polar orthorhombic (Pca21) ZrO2 with Co on 3.12% of the cation sites and compensating vacancies on 1.56% of the O sites, stress-free, one quasi-random Zr31CoO63 cell, uniform polarization reversal through the tetragonal structure / r²SCAN+rVV10 (remark: not checked against measurements) / barrier height for polarization switching 30.8 meV per formula unit / ΔE between final and initial polarization states, E_final − E_initial, with dopants kept on their original sites 8.4 meV per formula unit / switched charge density along c divided by two (P_s) 49.3 μC/cm2
underdense amorphous InGaZnO₄ of density 5.24 g/cm³, In atom (neighbours O at 2.07, 2.09, 2.13, 2.13 and 2.21 Å; nearest metal Ga at 3.03 Å; 2.12 Å from the defect) at an O vacancy (charge +1; the missing O was bonded to 2 In and 2 Zn; nearest metals In at 1.8 Å, In at 2.1 Å, Zn at 2.2 Å, Zn at 2.3 Å and Ga at 3.4 Å) / HSE06 on r²SCAN geometries (remark: a learned potential made the glass; this form is never the stable one in HSE06) / l = 0 component of the spin population in the atom's PAW augmentation sphere 0.007 electrons / spin-up minus spin-down p occupancy of the atom's PAW sphere 0.016 electrons / spin-up minus spin-down d occupation in the atom's PAW sphere 0.013 electrons
Ga/La co-substituted wurtzite AlN with cation-site fractions of 8.33% Ga and 8.33% La, stress-free, one quasi-random Al40Ga4La4N48 cell / r²SCAN+rVV10 / open-circuit LA velocity along c, v_L^D 9.43 km/s
gaseous MoO2Cl(OH)⁺, doublet, cation of: chloro(hydroxo)dioxomolybdenum / ωB97X-D3(BJ) / q_Hirshfeld(Mo) 1.12 e / minimum Hirshfeld atomic charge among terminal O atoms on the central Mo -0.14 e / most positive charge from Hirshfeld population analysis for a terminal oxygen attached to the molybdenum centre -0.05 e / q_Hirshfeld(Cl) 0.04 e / OH group charge (Hirshfeld) 0.03 e / Hirshfeld N_α − N_β for the Mo atom -0.09
gaseous ZrCl3(AsH3), name: (arsine)trichlorozirconium / ωB97M-V//ωB97X-D3(BJ) (remark: not checked against measurements) / adiabatic electron affinity 1.34 eV
surface reaction BH₂N(C(CH₃)(NCH₃))(CH₃)(ads) → Me-amd(ads) + BH₂(ads) on Ir(111), Me-amd: N,N'-dimethylacetamidinate / harmonic transition-state theory on optB88-vdW//rev-vdW-DF2 (remark: the same calculation in rev-vdW-DF2 missed its lab check on barriers; only an estimate, as no saddle converged; further bonds break past the saddle) / base-10 logarithm of the per-site reverse rate constant in s⁻¹ at 300 °C and unit coverages 7.3 / log10 of the reactive uptake coefficient per gas-surface collision at T = 300 °C 0.0
Se(SiMe3)2 adsorbed on α-cristobalite SiO2(101) with 4.9 single silanols per nm², coverage 0.61 per nm², intact / ωB97M-V//r²SCAN+rVV10 (remark: the same calculation in r2SCAN+rVV10 missed its lab check) / energy of adsorption, negative when adsorption is favorable -0.84 eV
monoclinic HfO₂, barium-for-hafnium substitution, charge -2, atom: Hf with 7 O at 2.01 to 2.36 Å, 3.4 Å from the defect / PBEsol ΔSCF on r²SCAN geometries (remark: such values missed their lab check, which had only other elements; the frozen core may make Hf's shifts 10 to 20% too large) / Hf 4f core-level shift (CLS) referenced to the ideal bulk crystal -0.62 eV
CuCl₂(001), reaction Cu* + 2 Cl* + CO(g) → Cu vacancy + CuCl2(CO)(g) at a top Cu atom (originally bonded to 4 Cl), 1.67 nm² cell / RPBE//r²SCAN+rVV10 (remark: not checked against measurements; a lower magnetic state may exist; its electronic state is in doubt) / overall reaction energy per removed atom 0.81 eV
A15 Mo₃Ge (Pm-3n), (111) top surface, current in that plane and perpendicular to [10-1], single crystal with fully diffuse surfaces / r²SCAN + a Boltzmann size-effect model (remark: not checked against measurements; its bulk resistivity comes from a calculation that missed its lab check) / resistivity of a 5 nm wide square wire at 295 K 32.6 micro-ohm cm / resistivity of a 10 nm wide square wire at 295 K 23.5 micro-ohm cm / resistivity of a 20 nm wide square wire at 295 K 19.1 micro-ohm cm
Si(100)-(2×1), with one H on each dimer atom, C atom (in C5H5Mg; bonded to H, 2 C and Mg; one of 5 alike) of the adsorbed product of the step Si-H* + MgCp2 → Si-Mg(C5H5)* + CpH, coverage 0.85 per nm² / r²SCAN ΔSCF on r²SCAN+rVV10 geometries (remark: not checked against measurements; the product may have lower forms) / carbon 1s core-electron binding energy shift (ΔCEBE) relative to the C site bonded to H, 2 C and Mg in a free magnesocene molecule -0.43 eV / initial-state part of the C 1s shift (relative to C bonded to H, 2 C and Mg in gaseous MgCp2) 0.70 eV / final-state (screening) part of the C 1s shift (relative to C bonded to H, 2 C and Mg in gaseous MgCp2) -1.13 eV
zincblende Ge₀.₅Si₀.₅ (F-43m), interstitial copper / DD-RSH-CAM / shortest Cu–Si bond length, q = +1 2.42 Å / shortest Cu–Si bond length, q = 0 2.42 Å
WOCl₄ + SiCl₃ → WOCl₃ + SiCl₄ reaction with all species adsorbed on the Si-terminated (112) surface of the tetragonal phase of WSi₂ / r²SCAN+rVV10//rev-vdW-DF2 (remark: this method puts whole depositions too far uphill; the surface itself rearranges) / reaction energy with each species adsorbed separately 0.25 eV
a-In–Ga–Zn–O with cation ratio In:Ga:Zn = 2:1:1, O atom (bonded to 2 In and 2 Zn; 3.34 Å from the defect) at an O vacancy holding one H (charge +1; as H on metal; the missing O was bonded to 3 In and 1 Zn; nearest metals Zn at 1.9 Å, In at 2.1 Å, In at 2.5 Å, In at 2.6 Å and Zn at 3.5 Å) / r2SCAN (remark: such values missed their lab check; a learned potential made the glass) / oxygen-17 quadrupolar coupling C_Q -2.33 MHz / η (EFG) 0.65
reaction Ru(Cp)* + O* → Ru(cyclo[CCHCHCHCH])* + OH* on Ru(10-11) / RPBE//rev-vdW-DF2 / reaction barrier referenced to the separately adsorbed reactants 1.94 eV
layered hexagonal (held flat) AlN with Ca on 4.17% of the cation sites and V on 2.08% of the cation sites, stress-free, one quasi-random Al45Ca2VN48 cell / PBEsol (remark: not checked against measurements) / cell length a 3.330 Å / c-axis length 4.179 Å
one Cl2 molecule on free-standing graphene with a six-atom hole (one ring) whose 6 rim atoms are replaced by O, in its physisorption well / r²SCAN+rVV10 / out-of-plane distance of the mass center from the middle plane of the sheet 2.37 Å / lateral COM distance from the defect centre 0.61 Å / acute angle between the molecule's axis and the sheet's normal 54 degrees / Bader charge q of the molecule 0.00 e / min. r(Cl_mol···O_sheet) 3.19 Å / Cl-Cl bond length in the molecule 1.987 Å
atomic F adsorbed on bare θ-TaN(0001), ending in Ta, coverage 1.12 per nm² / r²SCAN+rVV10 (remark: this method missed its lab check; the surface is metastable, as it has a lower form) / energy of adsorption, negative when adsorption is favorable -6.16 eV / adsorption energy relative to ½ F₂ -5.30 eV
clean (0001) facet of Co, reaction WF6 → WF5* + F*, 0.84 nm² cell / RPBE//r²SCAN+rVV10 (remark: r2SCAN+rVV10 missed its lab check on barriers; a higher saddle may lie on the way) / ΔE‡ (from the adsorbed state) -0.02 eV / transition-state energy relative to the separated reactants 1.47 eV
dissociative attachment of a free electron to SnFI₃ (gas phase, products SnFI₂⁻ and I) / CCSD(T)//ωB97X-D3(BJ) (remark: not checked against measurements) / thermodynamic energy threshold E_thr at 0 K -1.64 eV
elementary step BBB* + * → B2* + B* on CoSi₂(111) with Si termination / optB88-vdW//rev-vdW-DF2 (remark: not checked against measurements; a pose that displaces a surface atom is lower) / reaction energy with each species adsorbed separately -0.12 eV
dissociative attachment of a free electron to (SiCl₃)₂O (gas phase, products SiCl₃OSiCl₂⁻ and Cl), parent molecule: hexachlorodisiloxane / ωB97M-V//ωB97X-D3(BJ) (remark: not checked against measurements) / thermodynamic energy threshold E_thr at 0 K 1.72 eV
film of SiO₂ on (001) Si₀.₇₅Ge₀.₂₅ fully strained to Si, Si atom (bonded to 4 O at 1.61 to 1.64 Å; 3.3 Å from the defect's centre; 3.0 Å into the amorphous SiO2 from the interface) at interstitial H (charge +1; 4.5 Å into the amorphous SiO2 from the interface) in a stack / r²SCAN ΔSCF on HSE06 geometries (remark: atoms' shifts narrowly missed their lab check; one small model of the interface; the alloy is an ordered stand-in; the frozen core made Si's shifts 12% too large in test molecules) / ΔBE (Si 2p, same atom, with defect minus without) 0.64 eV
polar orthorhombic (Pca21) HfO2 with Ce on 6.25% of the cation sites, clamped to the polar phase's (111) plane at +2% biaxial strain, in its own lowest orientation, one quasi-random Hf30Ce2O64 cell / r²SCAN+rVV10 (remark: not checked against measurements) / energy relative to the polar o-phase (Pca2_1) film 0.0 meV per formula unit
free-standing Hf₀.₅Zr₀.₅O₂ slab (parent phase: polar orthorhombic Pca21, orientation: (011), cation layers: 8), polar axis c, Hf and Zr in alternate planes, with 3 HCl taken up on each face per 37 Å² cell / PBEsol on r²SCAN+rVV10 geometries (remark: not checked against measurements; includes the effect of the field from its faces' net charge; it may have no barrier to the lower form; rough, as the bare film leaves this phase; only metastable) / total-energy change on adsorption per HCl added to the pristine slab (negative if stabilizing) -0.991 eV
the gas-phase ion-pair formation e⁻ + WI3 → WI2⁺ + I⁻ + e⁻ / PBE0-D3(BJ)//ωB97X-D3(BJ) (remark: not checked against measurements) / thermodynamic energy threshold E_thr at 0 K 7.82 eV
clean RuAl(110) slab, surface Ru atom (bonded to 6 Al and 4 Ru, and to 2 Cl and Mo of the adsorbate; 0.4 Å above the adsorbate-free surface's top heavy atom) beside intact adsorbed MoOCl4, coverage 1.00 per nm² / r²SCAN ΔSCF on r²SCAN+rVV10 geometries (remark: its lab check passed, but had no case like this; its calibration, in a metal, may not carry over; at best metastable, as a reacted form is lower) / Ru 3d5/2 XPS peak position on a Fermi-referenced binding-energy scale calibrated with one measured line 279.21 eV
HBr adsorbed on bare InP(110), coverage 0.68 per nm², reacted: split into Br (on In) and H (on P), 1 Br-H bond opened / HSE06-D3//r²SCAN+rVV10 (remark: the same calculation in r2SCAN+rVV10 missed its lab check; other products may be lower) / energy of reactive adsorption from the gas phase, negative for exothermic adsorption -1.66 eV
the second intermediate in the aqueous oxidation of the Ge-Si bond of Ge(GeH3)(SiH3)(OH)-SiH3 (a cluster model of SiGe) by HO2⁻, 3 further explicit waters, etchant at 1 mol/L, multistep oxidation; at this point: with the bond broken and nothing in its place / B3LYP-D4/C-PCM / d(Ge–Si) for the bond to the leaving group 4.378 Å
HF-promoted cleavage of the Si–F bond by H2O in aqueous Si(OSiH₃)₂(OH)–F (a model cluster for fluorinated SiO₂), 3 further explicit waters, etchant at 1 mol/L, associative path / ωB97M-V/SMD//B3LYP-D4 (remark: this method missed its lab check) / ΔE_elec of the reactant complex vs. separated reactants -34.6 kJ/mol / electronic energy of transition state 1 (silicon–oxygen bond formation) referenced to the infinitely separated reactants -20.4 kJ/mol / electronic energy of adduct IM1 with respect to the separated reactants -33.8 kJ/mol / second-step (H transfer) transition-state electronic energy relative to the reactants at infinite separation -9.8 kJ/mol / ΔE_el(separated reactants → adduct IM2) -15.8 kJ/mol / E_el(TS3, Si–F breaking and H transfer) − E_el(separated reactants) 0.2 kJ/mol
gas-phase DEA channel Ga(OH) + e⁻ → Ga⁻ + OH / B2GP-PLYP-D3(BJ)//ωB97X-D3(BJ) (remark: not checked against measurements; an atom's spin-orbit lowering may be too small) / thermodynamic energy threshold E_thr at 0 K 4.53 eV
the aqueous cleavage of the Si-N bond of Si(NH2)2-NH in the ring Si(NH2)2NH(SiH2NH) (a cluster model of silicon nitride) by H3PO4, 3 further explicit waters, etchant at 1 mol/L, an alternative to the lowest path found, direct path with no adduct / LC-ωPBE-D3(BJ)/SMD//B3LYP-D4 (remark: this method missed its lab check; rough, as a constrained structure stands in for a saddle; ωB97M-V's Si-N barriers are far below those from measured etch rates) / activation free energy at 25 °C (largest rise from the reactants or any earlier minimum) 18.0 kJ/mol